Computed values

transition state of the gas-phase abstraction Co(tmeda)Cl2 + H → Co(tmeda)Cl + HCl, triplet path; tmeda: tetramethylethylenediamine by ωB97X-D3(BJ) -> bond-breaking Co···Cl distance 2.66 Å, Mayer bond order of the breaking Co–Cl bond 0.29, length of the forming H–Cl bond 1.37 Å, Mayer bond order (MBO) of the H–Cl bond being formed 0.72
gaseous CoCl2(NH2)⁻, quartet, anion of: amidodichlorocobalt by ωB97X-D3(BJ) -> central atom–ligand distance d(Co–Cl) 2.264 Å, Co–N separation 1.863 Å, Cl–Co–Cl angle 123 deg, θ_Cl-Co-N 118 deg
gaseous CoCl2(C2H4), name: dichloro(ethylene)cobalt by ωB97X-D3(BJ) -> central atom–ligand distance d(Co–Cl) 2.144 Å, central atom–ligand distance d(Co–C) 2.395 Å, smallest C2H4-Co-Cl angle 103 degrees, largest C2H4-Co-Cl angle 104 degrees, Cl–Co–Cl angle 153 deg
gaseous CoCl2(NCMe), NCMe: acetonitrile by PBE0-D3(BJ) -> d_Co-Cl (central atom-ligand bond) 2.147 Å, d_Co-N (central atom-ligand bond) 2.008 Å, q(Co) of the central atom, IAO 1.21 e, Bader charge of the central Co atom 1.21 e